Crystal, Space group, Functional, Remark, Energy of formation [eV/atom]
Ti3In, P4/mmm, PBEsol, -, -0.12
Ge6S3Se2Te, "Cm, no. 8", WC, doubtful: it includes the strain energy of another functional's geometry, -0.27
ZrGaNi6, P4/mmm, r2SCAN, -, -0.32
Mg3Cu2Zn2P4, P-3m1, PET-OMat-S (machine-learned potential), -, -0.39
SnHg2SiP4, "I-4, no. 82", PBEsol, -, -0.04
Ga3AgCa, "I4mm, no. 107", PBEsol, -, -0.38
CsIBr, Cm, MS1, doubtful: it includes the strain energy of another functional's geometry, -1.30
Ga12W, "Im-3, no. 204", SevenNet-l3i5 (machine-learned potential), -, 0.01
Mg3Zn3Se5Te, P3m1, PBEsol, -, -0.88
Cu2Mg2Si3, "C2/m, no. 12", PBEsol, -, -0.07
Ni2N, "Pbcn, no. 60", HSE06, -, 0.34
FeMnS3, P21/m, PET-OMat-S (machine-learned potential), -, -0.50